Computed values

Formula & Space group & Case & Theory & Remark & Result \\
\hline
the gas-phase dissociative electron attachment e⁻ + Nb(NtBu)(OH) → Nb(NtBu) + OH⁻ & - & - & PBE0-D3(BJ)//ωB97X-D3(BJ) & not checked against measurements; a ground state's spin is unsure & thermochemical reaction threshold ΔE(0 K) 3.06 eV \\
the reaction cyclo[C(CHCH2)CHCHCHCHCH]* + O* → cyclo[C(CHCH)CHCHCHCHCH]* + OH* on Ru(0001) & - & - & RPBE//rev-vdW-DF2 & not checked against measurements & energy of reaction with all species adsorbed separately 0.49 eV \\
bare Mo(110) & - & ordered monolayer of the thiol C6H5F9S (R-SH → RS* + ½ H2, R = 1H,1H,2H,2H-perfluorohexyl), 2.38 molecules per nm², 1 per cell & rev-vdW-DF2 & this kind of calculation missed its lab check; such changes were mostly too negative & work function change upon coating -0.79 eV \\
scission of surface-bound RhO(CH$_{2}$CHCHCH$_{2}$) into surface-bound RhO and CH$_{2}$CHCHCH$_{2}$ on Rh(111) & - & - & r2SCAN+rVV10//rev-vdW-DF2 & the same calculation in rev-vdW-DF2 missed its lab check; close to its periodic image, so may depend on the cell's size; the slab's lower magnetic state isn't used & transition-state energy relative to the adsorbed reactant 0.52 eV \\
monoclinic (P21/c) Hf0.5Zr0.5O2 with Mn on 3.12% of the cation sites and compensating vacancies on 1.56% of the O sites & - & stress-free, one quasi-random Zr16Hf15MnO63 cell & r2SCAN meta-GGA & not checked against measurements & shortest edge length of the pseudo-cubic unit cell 5.139 Å; intermediate edge length of the pseudocubic cell 5.198 Å; longest edge of the pseudocubic cell 5.315 Å \\
gas-phase dissociative electron attachment e⁻ + GeMe3(NMe2) → GeMe2(NMe2)⁻ + CH3 & - & - & PBE0-D3(BJ)//ωB97X-D3(BJ) & not checked against measurements & thermochemical reaction threshold ΔE(0 K) 2.00 eV \\
α-alumina & R$\bar{3}$c & gold interstitial defect & r2SCAN with HSE06 band edges & a lower state may be missing; spin-orbit coupling matters here, and is left out; less sure for a partly filled d or f shell; the carriers may be the host's own; an unsure finite-size correction; the host's gap may be too narrow; the guest may have taken a host atom's site & E(+4/+3) - E$_{VBM}$ 1.38 eV; E$_{CBM}$ - E(+4/+3) 6.73 eV; E(+3/+2) - E$_{VBM}$ 2.45 eV; E$_{CBM}$ - E(+3/+2) 5.66 eV \\
amorphous In-Ga mixed oxide with a molar In-to-Ga ratio of 1:2 & - & Ga atom (bonded to 5 O; 3.31 Å from the defect) at an O vacancy holding one H (charge +1; as H on metal; the missing O was bonded to 1 In and 3 Ga; nearest metals Ga at 2.1 Å, Ga at 2.1 Å, In at 2.2 Å, Ga at 2.4 Å and Ga at 3.2 Å) & HSE06 on r2SCAN geometries & such values missed their lab check; a learned potential made the glass; the sign means little, as η is near 1 & ⁷¹Ga NMR quadrupolar coupling parameter C_Q 15.8 MHz \\
hexafluorobutadiene adsorbed on bare W(110) & - & molecular adsorbate, areal density 0.88 nm⁻² & r2SCAN+rVV10 & at best metastable, as a reacted form is lower in r2SCAN+rVV10 & length of the shortest adsorbate-to-surface F-W bond 2.24 Å; length of the shortest adsorbate-to-surface C-W bond 2.19 Å; largest Δr(C–F) upon adsorption 0.193 Å; largest change in C-C bond length on adsorption 0.180 Å \\
Si(100)-(2×1), with one H on each dimer atom & - & etch step (*Si)2(*SiH)SiF + HF(g) → (*Si)2SiF2 + *SiH2 (HF breaking the Si-Si dimer bond; doped with P; P in place of a subsurface Si, two bonds from the site), 1.18 nm² cell & r2SCAN+rVV10 & a state is metallic, and so sensitive to the k-mesh; for very heavy doping, and the dopant's effect is uncertain by about 0.1 eV & bond length d_Si–F in the product for the bond formed in the reaction 1.60 Å; bond length d_Si–H in the product for the bond formed in the reaction 1.48 Å \\
MgCl2(10-14) & - & ligand transfer Cl* + H(Me2amd) → Me2amd* + HCl (Me2amd = N,N'-dimethylacetamidinate), which hands Me2amd to a top Mg atom (originally bonded to 5 Cl), 1.56 nm² cell & r2SCAN+rVV10 & the saddle may be that of another motion & r(N-Mg) at the TS, bond formed 2.05 Å; r(H-Cl) at the TS, bond formed 1.31 Å; H-N separation at the saddle point (bond broken in the reaction) 4.25 Å; Cl-Mg separation at the saddle point (bond broken in the reaction) 2.83 Å; ν$_{imag}$ of the transition state (lower bound) 156 cm-1 \\
zirconium disilicide & Cmcm & stoichiometric composition & PBEsol + transition-state theory with r2SCAN vibrations & the same calculation in r2SCAN missed its lab check on diffusion in compounds; a lower path may exist & diffusion activation energy Q of Si along [100] for net transport, not tracer diffusion, at 300 °C 2.46 eV; log₁₀ of the a-axis Si diffusivity for net mass transport (not the tracer diffusivity) in cm²/s at 100 °C -34.0; log₁₀ of the a-axis Si diffusivity for net mass transport (not the tracer diffusivity) in cm²/s at 300 °C -22.4; log₁₀ of the a-axis Si diffusivity for net mass transport (not the tracer diffusivity) in cm²/s at 400 °C -19.2 \\
clean monoclinic ZrO$_{2}$($\bar{1}$11) surface & - & etch step *OH + *OH → *O + H2O(g) (H2O forming from OH and a neighbouring OH; once the site has reacted with 2 HBr), periodic surface cell, 1.33 nm² in area & rev-vdW-DF2//r2SCAN+rVV10 & not checked against measurements; a better way to the gas may need less; a higher saddle may lie on the way; the initial surface may have a lower form; the saddle covers only a later part of the step & overall barrier height with desorption, max(E$_{j}$ − E$_{i}$) for state j after state i 2.34 eV \\
gas-phase dissociative ionization e⁻ + SiF(NHMe) → SiF⁺ + NHMe + 2 e⁻ & - & - & CCSD(T)//ωB97X-D3(BJ) & not checked against measurements & thermochemical reaction threshold ΔE(0 K) 11.78 eV \\
WTe2 & Pmn21 & r2SCAN structure, axes a < b < c & LAK & without dispersion, so weakly bound layers or chains may lie too far apart; its Fermi surface is small, so slight doping could change this greatly & ballistic conductance per unit area across the (111) plane 0.0351 ×10¹⁵ S/m² \\
first intermediate in the aqueous cleavage of the Si-B bond of Si(OH)3-BH3⁻ (a cluster model of boron-doped silicon) by water & - & 3 further explicit waters, in pure water, direct path with no adduct; at this point: with the bond whole & B3LYP-D4/C-PCM & - & length of the Si–B bond to the leaving group 2.161 Å \\
the gas-phase protolysis TiCl4 + HI → TiCl3I + HCl & - & - & ωB97X-D3(BJ) & - & length of the new titanium–iodine bond in the first reaction product 2.50 Å; BO_Mayer(Ti–I) of the new bond in product 1 1.30; Ti Hirshfeld charge (first product) 0.36 e; H-Cl distance (new bond, second product) 1.28 Å; second-product Mayer bond order for the newly created H–Cl bond 0.99 \\
amorphous Al2O3 on monolayer WSe2 & - & O atom (bonded to 4 Al at 1.86 to 2.27 Å; 6.1 Å into the amorphous Al2O3 from the interface) in a stack & r2SCAN ΔSCF on HSE06+D3(BJ) geometries & atoms' shifts narrowly missed their lab check; one small model of the interface & ΔBE(O 1s) vs. the amorphous Al$_{2}$O$_{3}$ interior mean -0.12 eV \\
Al(acac)(CH$_{3}$)$_{2}$ fragment (acac = acetylacetonate) on the Al/Rh-terminated RhAl(110) surface & - & acac: acetylacetonate & optB88-vdW//rev-vdW-DF2 & the same calculation in rev-vdW-DF2 missed its lab check on binding energies & adsorption Gibbs free energy ΔG$_{ads}$(T, p) at T = 200 °C and p = 10 Pa, harmonic approximation 0.10 eV; adsorption Gibbs free energy ΔG$_{ads}$(T, p) at T = 300 °C and p = 10 Pa, harmonic approximation 0.46 eV; adsorption Gibbs free energy ΔG$_{ads}$(T, p) at T = 400 °C and p = 10 Pa, harmonic approximation 0.80 eV \\
amorphous In-Ga oxide (In:Ga = 1:1) & - & O atom (bonded to 1 In and 3 Ga; 2.67 Å from the defect) at interstitial H (charge +1; as a hydroxyl; nearest metals Ga at 2.4 Å, Ga at 2.5 Å, In at 2.5 Å, In at 2.6 Å and Ga at 3.1 Å) & HSE06 on r2SCAN geometries & such values missed their lab check; a learned potential made the glass & nuclear quadrupole coupling constant C_Q of ¹⁷O 2.39 MHz \\
germanium & - & carbon–fluorine complex (C$_{\mathrm{Ge}}$–F$_{\mathrm{i}}$), minimum-energy configuration at every charge state & DD-r2SCAN & - & lowest eigenvalue of the elastic dipole tensor in charge state -1, with the Fermi level at the VBM (positive for lattice expansion) -9.4 eV; intermediate principal double-force moment of the defect (elastic dipole, positive = expansive), charge -1, Fermi level at the top of the valence band -8.7 eV; largest eigenvalue of the defect force-dipole tensor at charge -1, with the Fermi level at the valence band edge (positive when the defect expands the lattice) -8.3 eV \\
titanium tin carbide MAX phase & - & after r2SCAN structural relaxation & r2SCAN + Boltzmann transport with a constant mean free path & this method missed its lab check; so anisotropic that a polycrystal's value can lie far from the mean & ordinary R$_{H}$ at 295 K (H ∥ a, low-field limit, negative if electron-like) -1.71 ×10⁻¹⁰ m³/C; initial slope dρ_H/dB of the ordinary Hall resistivity at 295 K for B ∥ c (negative if electron-like) -1.11 ×10⁻¹⁰ m³/C; ordinary R$_{H}$ at 295 K (low-field limit, directional average, negative if electron-like) -1.51 ×10⁻¹⁰ m³/C \\
TiO$_{2}$:In,P (rutile, 1 In_Ti + 1 P_Ti in 8 f.u.) & - & energetically preferred among the configurations studied, no residual stress, space group No. 8 (Cm), a ≤ b (ideal rutile host axes), monodomain at 0 K with strain held fixed & DFT (PBEsol) & the same calculation in r2SCAN+rVV10 missed its lab check; the cell is polar, so this may be a frozen ferroelectric's response; undoped rutile TiO2 comes out much too soft & smallest eigenvalue of the static dielectric tensor 74.7; intermediate principal component of the diagonalized static dielectric tensor 97.5; largest principal static dielectric constant 147 \\
the aqueous equilibrium [MoO2(C2H3O2)(OH)(H2O)2] + C2H4O2 ⇌ [MoO2(C2H3O2)(C2H4O2)(OH)(H2O)] + H2O & - & ligand, in any protonation state: acetate & LC-ωPBE-D3(BJ)/SMD//B3LYP-D4 with no outer waters & not checked against measurements, and ωB97M-V/SMD's mean absolute error on binding constants is 8.1 log units & decadic logarithm of K$_{eq}$ at 25 °C -1.1 \\
CoSi$_{2}$ (fluorite, C1), Σ11 (113)[1$\bar{1}$0] symmetric tilt GB, Mn on Si site & - & 0.94 nm² per solute atom & r2SCAN meta-GGA & not checked against measurements; the host has moments that may be an artifact; the fracture surfaces are metastable & Rice-Wang change in cleavage work per impurity atom (negative when embrittling), impurity at its minimum-energy site on either cleaved surface -0.95 eV; ΔW$_{sep}$ per unit area with the solute on its preferred fracture surface, at the most stable site -0.16 J/m^2; ΔE$_{seg}$,surf vs substitutional site in bulk CoSi$_{2}$, most stable site on either fracture surface, negative if bound -1.64 eV \\
gas-phase reaction Nb(N(CH3)2)5 → Nb(CH3NCH2)(N(CH3)2)3 + HN(CH3)2 & - & - & rev-vdW-DF2//PBE0-D3(BJ) & the same calculation in ωB97M-V missed its lab check on main-group barriers & one-step enthalpy of activation, 298 K 111.9 kJ/mol \\
amorphous TiO2 with 4.1 OH per nm² & - & reaction HfCp2Cl2 → Hf(C5H5)2Cl* + Cl* (HfCp2Cl2 = dichlorobis(cyclopentadienyl)hafnium), 1.46 nm² cell, gas at 10 Pa & transition-state theory on HSE06-D3(BJ)//r2SCAN+rVV10 & r2SCAN+rVV10 missed its lab check on sticking probabilities; one patch of a glass that a learned potential made & base-10 logarithm of the unimolecular rate constant from the adsorbed state in s⁻¹ at 250 °C 11.8 \\
gas-phase EI fragmentation IrClBr$_{2}$ + e⁻ → [IrBr$_{2}$]⁺ + Cl + 2e⁻ & - & - & PBE0-D3(BJ)//ωB97X-D3(BJ) & not checked against measurements; a ground state's spin is unsure & thermochemical reaction threshold ΔE(0 K) 12.08 eV \\
carbon & Fd$\bar{3}$m & oxygen substitutional, q = +1, spin S = 1/2 & r2SCAN meta-GGA & - & distance of the oxygen atom from its nominal lattice position 0.25 Å \\
amorphous MoO$_{3}$ slab with a surface OH density of 4.1 per nm², modeling the native oxide on molybdenum & - & H2 adsorbed, 1.46 nm² of surface per supercell & transition-state theory on ωB97M-V//r2SCAN+rVV10 & not checked against measurements; one patch of a glass that a learned potential made & log10[k$_{des}$,mol (s⁻¹)] at 350 °C 13.1; log10[k$_{des}$,mol (s⁻¹)] at 450 °C 13.1 \\
amorphous In-Zn mixed oxide with a molar In-to-Zn ratio of 1:5 & - & O atom (bonded to 1 In and 3 Zn; 3.48 Å from the defect) at an O vacancy holding one H (charge -1; as H on metal; the missing O was bonded to 4 Zn; nearest metals Zn at 1.8 Å, Zn at 1.9 Å, Zn at 2.2 Å, Zn at 2.8 Å and Zn at 3.4 Å) & LAK on r2SCAN geometries & such values missed their lab check; a learned potential made the glass; it may ionize in a larger cell; metals trap two of the electrons, and in HSE06 such forms are almost never as stable as charge +1 & nuclear quadrupole coupling constant C_Q of ¹⁷O 0.91 MHz \\
Al3 N4 Y1 & Cm & tungsten on the aluminum site, ordered alloy, Wyckoff position 2a, coordinated by 4 N at an average distance of 1.96 Å & r2SCAN with HSE06 band edges & spin-orbit coupling matters here, and is left out; less sure for a partly filled d or f shell; an unsure finite-size correction; the host's gap may be too narrow & E(+3/+2) - E$_{VBM}$ 1.82 eV; E$_{CBM}$ - E(+3/+2) 1.89 eV \\